According to WC, SrLaGaO4 (I4mm) (on the lattice of SrLaAlO4) has a CBM effective mass of 0.64 mₑ.
According to mTASK, CsNaZn$_2$P$_2$ (P4mm) (remark: doubtful) has a CBM effective mass of 0.25 mₑ.
At the r2SCAN level, Sr$_2$BiPO$_6$ (Cmc2$_1$) shows a CBM effective mass of 0.92 mₑ.
According to r²SCAN+D3(BJ), AsS$_3$F (Pc) has a CBM effective mass of 0.80 mₑ.
According to PBEsol, La$_3$YLu$_2$O$_9$ (P3m1) (biaxially strained by -1% in the (10$\bar{1}$0) plane) has a CBM effective mass of 1.84 mₑ.
At the HSE06+D3(BJ) level, C$_2$H$_4$N$_2$O$_2$ (P2$_1$/c) shows a CBM effective mass of 1.19 mₑ.
At the LDA level, CH7Al3O (P-1) (on the lattice of CH7Ga3O) shows a CBM effective mass of 1.28 mₑ.
According to rVV10, C20H16 (P-1) (remark: doubtful: the cell isn't fully relaxed) has a CBM effective mass of 3.98 mₑ.
According to HSE06, Cs$_2$NaP (P6$_3$/mmc) (remark: doubtful: it relaxed to a cell whose proportions differ from the given one's by over 8%) has a CBM effective mass of 0.19 mₑ.
According to r²SCAN+rVV10, ScGa$_2$AlN$_4$ (Pmm2) has a CBM effective mass of 0.29 mₑ.
According to HLE17, YbBiO$_4$ (I4$_1$/amd) has a CBM effective mass of 0.29 mₑ.
According to r2SCAN, In$_6$Al$_2$P$_3$As$_5$ (R3m) has a CBM effective mass of 0.06 mₑ.
At the HSE06 level, NaBaPbNbO$_6$ (F$\bar{4}$3m) shows a CBM effective mass of 0.29 mₑ.
At the r2SCAN level, CaNiO$_3$ (P6$_3$mc) shows a CBM effective mass of 2.16 mₑ.
According to r2SCAN, LiNb$_{13}$O$_{33}$ (C2/m) has a CBM effective mass of 0.88 mₑ.
At the SG4 level, Ga$_7$N$_2$P$_5$ (I$\bar{4}$m2) shows a CBM effective mass of 0.08 mₑ.
According to HSE06, K$_2$SeF$_2$Cl$_4$ (I4/mmm) has a CBM effective mass of 0.80 mₑ.
At the rVV10 level, CH6BF4N3 (R3m) (at 6 GPa) shows a CBM effective mass of 2.10 mₑ.
At the PBEsol level, SiO2 (P6222) (+1.6% uniaxial strain along [0001], other dimensions held) shows a CBM effective mass of 0.53 mₑ. Experimentally, SiO2 (amorphous) has an electron mass of 0.5 m_e (film, tunnelling effective mass, thermally grown thin oxide, Fowler-Nordheim tunnelling).
According to PBEsol, Ga4Al3P4As3 (Imm2) has a CBM effective mass of 0.37 mₑ.
According to PBEsol, Ba$_3$SnO$_5$ (P$\bar{4}$3m) (constrained to the Ba$_3$GeO$_5$ lattice) has a CBM effective mass of 0.43 mₑ.
According to rVV10, C5FeO5 (C2/c) (at 2 GPa) has a CBM effective mass of 4.40 mₑ.
According to rev-vdW-DF2, HP1-silicon disulfide (P2$_1$/c) has a CBM effective mass of 0.56 mₑ.
At the PBEsol level, TlInMnSnI$_6$ (R3) shows a CBM effective mass of 0.68 mₑ.
At the mBJ level, Pb$_3$ZnTe$_4$ (P$\bar{4}$3m) shows a CBM effective mass of 0.30 mₑ.
According to PBEsol, Mg$_5$ZnSe$_3$Te$_3$ (P3m1) (biaxially strained by -0.75% in the (11$\bar{2}$0) plane) has a CBM effective mass of 0.17 mₑ.
According to rVV10, C$_{18}$H$_{14}$O$_2$Se$_2$ (P$\bar{1}$) (biaxially strained by -1.5% in the (010) plane) (remark: doubtful) has a CBM effective mass of 0.97 mₑ.
According to PBEsol, 2H-CuAlO2 (P63/mmc) has a CBM effective mass of 0.67 mₑ.
According to MGGAC, Mg2CdSn3O6 (Cm) has a CBM effective mass of 0.30 mₑ.
According to EV93, Ba$_2$SrSb$_2$ (P$\bar{3}$m1) has a CBM effective mass of 0.42 mₑ.
At the LDA level, GaSiSbN4 (R3) shows a CBM effective mass of 0.39 mₑ.
At the r2SCAN level, BaYCuTe$_2$Se (Cmc2$_1$) shows a CBM effective mass of 0.57 mₑ.